the reaction ring-C6* → chain-C6* on Si-terminated NiSi2(111), chain-C6: a chain of bare carbon atoms, ring-C6: a ring of bare carbon atoms; harmonic transition-state theory on r²SCAN+rVV10//rev-vdW-DF2 (remark: the same calculation in rev-vdW-DF2 missed its lab check on barriers; the surface itself rearranges); log₁₀ of the forward rate constant kf (s⁻¹) at 200 °C: 8.0; log₁₀ of the forward rate constant kf (s⁻¹) at 300 °C: 9.0; log₁₀ of the forward rate constant kf (s⁻¹) at 400 °C: 9.6; log10 of the reverse rate constant in s⁻¹ at 300 °C: -4.8
TaSi2 (tantalum silicide) (P6222, #180), Au impurity, chemical-potential range limited by precipitation of the pure elements or by vacancies forming spontaneously, without other compounds as competing phases; optB86b-vdW on r²SCAN geometries (remark: the same calculation in r2SCAN missed its lab check); activation energy for Si-vacancy-mediated diffusion at equilibrium under Ta-rich conditions, referenced to the most stable site: 2.10 eV; Q (V_Si mechanism, equilibrium, Si-rich, from the most stable site): 2.78 eV
HCl adsorbed on GaAs(110), with one OH on each top Ga and one H on each top As, coverage 0.74 per nm², reacted: split into Cl (on Ga) and OH2 (with OH from the surface, unbound), 1 Cl-H bond opened; ωB97M-V//r²SCAN+rVV10 (remark: not checked against measurements; the surface is metastable, as it has a lower form); adsorption energy with surface reaction, referenced to the gas-phase molecule (exothermic negative): -1.36 eV
amorphous In-Ga-Zn-O (In:Ga:Zn = 2:1:3), O atom (neighbours Ga at 1.87 Å (which has 4 O), Zn at 2.13 Å (4 O), In at 2.20 Å (5 O), In at 2.26 Å (4 O); 2.77 Å from the defect) at an O vacancy (charge +1; the missing O was bonded to 2 In and 1 Zn; nearest metals In at 2.1 Å, In at 2.3 Å, Zn at 2.3 Å, In at 3.0 Å and In at 3.2 Å); LAK on r²SCAN geometries (remark: not checked against measurements; a learned potential made the glass; this form is never the stable one in HSE06); A_iso(¹⁷O): -61.4 MHz; principal ¹⁷O hyperfine coupling constant of smallest magnitude: -51.5 MHz; ¹⁷O hyperfine coupling Ayy (intermediate-magnitude principal value): -51.8 MHz; principal ¹⁷O hyperfine coupling constant of largest magnitude: -80.8 MHz
free-standing HfO2 slab (parent phase: monoclinic P21/c, orientation: (100), cation layers: 6), HCl coverage of 1 per 27 Å² on each side; r²SCAN+rVV10 (remark: not checked against measurements); interlayer spacing between cation layers 1 and 2 (numbered from the surface, averaged over both faces): 2.237 angstrom; interlayer spacing between cation layers 2 and 3 (numbered from the surface, averaged over both faces): 2.780 angstrom; interlayer spacing between cation layers 3 and 4 (numbered from the surface, averaged over both faces): 2.231 angstrom
Si–H bond cleavage in the silicon cluster model Si(SiH3)2F-H by OH⁻ in aqueous solution, 3 additional explicit water molecules, 1 M etchant, associative mechanism; B3LYP-D4/C-PCM (remark: this method missed its lab check); rise in G at 25 °C evaluated between the same two points as the ωB97M-V barrier: 44.7 kJ/mol
monoclinic Ga2O3, Pt incorporated on the Ga sublattice (Pt_Ga), Ga_oct site, defect charge +1; PBEsol; minimum principal value of the onsite force-constant tensor Φii of the platinum atom: 39.9 eV/Å²; Pt self-force constant in the principal direction of intermediate stiffness: 48.1 eV/Å²; on-site spring constant k_max of platinum in the direction of greatest stiffness: 51.3 eV/Å²
amorphous HfO2 between W(110) electrodes with 6.2 more O per nm², O atom (bonded to 3 Hf at 2.02 to 2.07 Å; 4.0 Å into the amorphous HfO2 from the electrode's outer plane) in a stack; r2SCAN (remark: one small model of the interface; the stack has a lower, rebuilt form); ground-state net Bader charge on the oxygen atom: -1.34 e; electron gain Δn at the core-hole site (bands within ~1 eV of EF): 0.00